{"compound": "TaNbN", "space_group": "P4/nmm", "method": "DFT (r2SCAN)", "volume [Å³ per atom]": 13}
{"compound": "Hf4O", "space_group": "No. 10", "method": "r2SCAN+rVV10", "volume [Å³ per atom]": 18}
{"compound": "O5Ti2V", "space_group": "No. 63", "method": "r2SCAN+U", "volume [Å³ per atom]": 12}
{"compound": "Rh26Pd39C", "space_group": "R-3", "system": "no spin", "method": "DFT (r2SCAN)", "volume [Å³ per atom]": 14}
{"compound": "pyrochlore In2Mn2O7", "method": "r2SCAN+U", "volume [Å³ per atom]": 10}
{"compound": "BiSbZn", "space_group": "No. 12", "method": "r2SCAN+rVV10", "volume [Å³ per atom]": 29}
{"compound": "IPrRh", "space_group": "No. 164", "method": "r2SCAN+D4", "volume [Å³ per atom]": 31}
{"compound": "NdBiO2Cl2", "space_group": "P4mm", "method": "r2SCAN+rVV10", "volume [Å³ per atom]": 18}
{"compound": "CaF6LuNa", "space_group": "No. 44", "method": "DFT (r2SCAN)", "volume [Å³ per atom]": 13}
{"compound": "CdRh2Sn", "space_group": "No. 225", "method": "DFT (r2SCAN)", "volume [Å³ per atom]": 16}
{"compound": "B2Ge2MgO8", "space_group": "No. 2", "method": "r2SCAN+rVV10", "volume [Å³ per atom]": 9}
{"compound": "Ni2PtSn4", "space_group": "C2/m", "method": "r2SCAN+rVV10", "volume [Å³ per atom]": 19}
{"compound": "Be35MoO36", "space_group": "No. 156", "method": "DFT (r2SCAN)", "volume [Å³ per atom]": 7}
{"compound": "AgCuHgGeTe4", "space_group": "I-4", "method": "hybrid DFT (HSE06)", "volume [Å³ per atom]": 30}
{"compound": "Cu3Si2Sr", "space_group": "No. 12", "method": "DFT (r2SCAN)", "volume [Å³ per atom]": 17}
{"compound": "TiMoB2", "space_group": "Amm2", "method": "DFT (r2SCAN)", "volume [Å³ per atom]": 10}